DFT results

one Ne atom on free-standing graphene with a divacancy / RPBE-D3(0) on r2SCAN+rVV10 geometries (remark: r2SCAN+rVV10 missed its lab check on the few such cases measured) / physisorption energy (negative if bound) -0.032 eV
Cl2/porous graphene (one molecule, free-standing sheet, one C6 ring removed, 6 rim atoms with one H each) / rev-vdW-DF2 on r2SCAN+rVV10 geometries (remark: r2SCAN+rVV10 missed its lab check on the few such cases measured; the molecule can also react with the sheet) / physisorption energy (negative if bound) -0.300 eV
H(ads) on the (Al,Ni)-terminated (110) face of NiAl, 1.4 H atoms per nm², energetically preferred site / BEEF-vdW on rescaled rev-vdW-DF2 geometries (remark: the same calculation in rev-vdW-DF2 missed its lab check on pure metals) / dissociative adsorption energy of gaseous H2 per H atom (negative for exothermic adsorption) -0.16 eV
H-covered GaN(0001)-2×2 with N adatoms, reaction GaH(g) → GaH* (adsorption of a growth species), 1.05 nm² cell / rev-vdW-DF2//r2SCAN+rVV10 (remark: not checked against measurements; a bond of the slab itself opens) / E_ads (negative for exothermic adsorption) -2.14 eV
AlMe2Cl adsorbed on hydroxylated wurtzite ZnO(0001), with 5.6 bridging OH per nm², coverage 0.92 per nm², intact / r2SCAN+rVV10 (remark: not checked against measurements; the slab has an unscreened polarization field; at best metastable, as a reacted form is lower in r2SCAN+rVV10; a bond of the surface opens) / adsorption energy relative to ½ [AlMe2Cl]2 -2.47 eV
Cl adatom on Pt(111), 2.1 Cl atoms per nm², energetically preferred site / r2SCAN+rVV10 on rescaled rev-vdW-DF2 geometries (remark: the same calculation in rev-vdW-DF2 missed its lab check on pure metals) / adsorption energy (Cl taken from gaseous HCl minus ½ H2, negative if exothermic) -0.66 eV
AlCl3 on 4H-SiC(000-1) terminated by one H atom per surface C atom, non-dissociative adsorption, θ = 1.02 nm⁻² / RPBE-D3//r2SCAN+rVV10 (remark: not checked against measurements) / adsorption energy relative to ½ Al2Cl6 0.04 eV
AlN(0001) with adsorbed H, reaction GaCH3(g) → GaCH3* (adsorption of a growth species), fractional H surface coverage 0.75, slab supercell with 1.00 nm² surface area per side / r2SCAN+rVV10 (remark: not checked against measurements) / E_ads (negative for exothermic adsorption) -2.94 eV
AlCl3 on amorphous Si3N4 bearing NH2 and NH at 4.3 and 4.3 per nm², respectively, non-dissociative adsorption, θ = 0.86 nm⁻² / RPBE-D3//r2SCAN+rVV10 (remark: not checked against measurements; one small patch, and a learned potential made the glass; the surface is metastable, as it has a lower form) / adsorption energy relative to ½ Al2Cl6 -1.77 eV
Cl adatom on Pd(111), 1.7 Cl atoms per nm², energetically preferred site / rev-vdW-DF2 (remark: this method missed its lab check on pure metals) / adsorption energy (Cl taken from gaseous HCl minus ½ H2, negative if exothermic) -1.01 eV
H-covered InP(001)-2×2, reaction GaCl(g) → GaCl* (adsorption of a growth species), one H on each dimer, 1.39 nm² cell / RPBE//r2SCAN+rVV10 (remark: not checked against measurements) / adsorption energy (negative if bound) -0.20 eV
AlMe3 adsorbed on fluorinated bixbyite Y2O3(111), with 3.1 bridging F per nm², non-dissociative adsorption, θ = 0.52 nm⁻² / r2SCAN+rVV10 (remark: not checked against measurements) / adsorption energy referenced to half a gas-phase Al2Me6 dimer -2.00 eV